Compound & Symmetry & Method & Remark & ΔH$_{mix}$ relative to ZrTiO$_4$ (P2/c) and HfTiO$_4$ (P2/c) [meV per atom] \\
\hline
HfZrTi$_2$O$_8$ & P2 & LDA+U & doubtful: it includes the strain energy of another functional's geometry & -10.51 \\